Calculated properties

| Crystal | Symmetry | Case | Theory | Remark | Defect formation energy [eV] |
|---|---|---|---|---|---|
| perovskite KMgH3 | - | neutral magnesium vacancy, supercell size: 40 atoms, reference: pure elements | PBE+D3 | - | 5.53 |
| ordered Mg0.25Cd0.25Zn0.5O | Pm, monoclinic | neutral cadmium antisite on the magnesium site, supercell size: 32 atoms, reference: pure elements | r2SCAN | - | 3.41 |
| ordered Hf0.25Zr0.75O2 | Pmm2, orthorhombic | neutral hydrogen at an interstitial site, supercell size: 24 atoms, reference: pure elements | PBEsol | - | 2.65 |
| ordered Zr0.75Ti0.25N | Pmmm, orthorhombic | neutral titanium vacancy, supercell size: 32 atoms, reference: pure elements | PET-OMAD-S (machine-learned potential) | - | 3.27 |
| MoN | P63/mmc | neutral Mo vacancy (site 1 of 2), 32-atom cell, Mo-rich | PET-OMat-S (machine-learned potential) | - | 0.70 |
| C3 Ge2 Si4 Sn1 | P3m1, trigonal | neutral germanium vacancy (3-fold site), supercell size: 30 atoms, reference: pure elements | PBE | doubtful: it includes the strain energy of another functional's geometry | -1.48 |
| cubic perovskite BaNbO3 | Pm-3m, cubic | neutral niobium vacancy, supercell size: 40 atoms, reference: pure elements | PET-MAD-S 1.6 (machine-learned potential) | - | 2.41 |
| P1 Ru1 Sc1 | P-62m, hexagonal | neutral scandium antisite on the ruthenium site, supercell size: 27 atoms, reference: pure elements | PBEsol | - | 0.65 |
| C1 In1 S1 Sc1 | P3m1, trigonal | neutral sulfur vacancy, supercell size: 36 atoms, reference: pure elements | PET-OMat-S (machine-learned potential) | - | 3.66 |
| Mo3 Re1 S8 | Pmm2, orthorhombic | neutral sulfur vacancy (site 3 of 4), supercell size: 24 atoms, reference: pure elements | rev-vdW-DF2 | - | 3.33 |
| ordered Mg0.5Zn0.5O | P3m1, trigonal | neutral zinc vacancy, supercell size: 36 atoms, reference: pure elements | PET-OMat-S+D3(BJ) (machine-learned potential) | - | 5.82 |
| ordered Si0.5Ge0.5 | P3m1, trigonal | neutral silicon vacancy, 36-atom host supercell, Si-rich regime | PET-OMat-S (machine-learned potential) | - | 2.64 |
| bixbyite In2O3 | Ia-3 | neutral In vacancy (site 1 of 2), 40-atom cell, In-rich | PBEsol | - | 9.17 |
| zinc-blende InAs | F-43m | neutral As vacancy, 32-atom cell, In-rich | PET-OMat-S (machine-learned potential) | - | 1.72 |
| Nb3 Si8 W1 | Immm, orthorhombic | neutral niobium vacancy (site 1 of 2), supercell size: 36 atoms, reference: pure elements | SevenNet-0 (machine-learned potential) | - | 2.34 |
| PtPdSe4 | P21/c | neutral Pd vacancy, 24-atom cell, from the pure elements | PBEsol | - | 1.55 |
| ordered Si0.25Ge0.75O2 | Immm, orthorhombic | neutral oxygen vacancy (site 1 of 3), supercell size: 36 atoms, reference: pure elements | MACE-MPA-0 (machine-learned potential) | - | 4.72 |
| Al1 Cd1 In1 O4 | Cm, monoclinic | neutral cadmium vacancy, biaxial ε∥ = -1.6%, (11-20) plane in the ordered lattice's basis, cell size 28 atoms, μi at pure-element values | PBEsol | - | 4.84 |
| Al4 Cu1 Ni1 W2 | P4/mmm, tetragonal | neutral copper vacancy, supercell size: 32 atoms, reference: pure elements | PBEsol | - | 1.57 |
| Mg4 N8 Si2 Sn1 Zr1 | P1, triclinic | neutral tin antisite on the silicon site (site 2 of 2), supercell size: 32 atoms, reference: pure elements | WC | doubtful: it includes the strain energy of another functional's geometry | 3.82 |
| Al4 Ga3 P7 | R3m, rhombohedral | neutral gallium antisite on the aluminum site (site 2 of 4), supercell size: 42 atoms, reference: pure elements | LDA | doubtful: it includes the strain energy of another functional's geometry | 0.43 |
| Mo1 S1 Se1 | P-6m2, hexagonal | neutral molybdenum vacancy (next to 6 S), supercell size: 24 atoms, reference: pure elements | PET-OMat-S+D3(BJ) (machine-learned potential) | - | 6.50 |
| Ge1 Se4 Tl2 Zn1 | I-42m, tetragonal | neutral zinc vacancy, supercell size: 32 atoms, reference: pure elements | MACE-MPA-0 (machine-learned potential) | - | 2.08 |
| Bi1 Sb3 Te6 | P1, triclinic | neutral tellurium vacancy (site 5 of 6), supercell size: 30 atoms, reference: pure elements | PBE+D3 | doubtful: it includes the strain energy of another functional's geometry | 1.53 |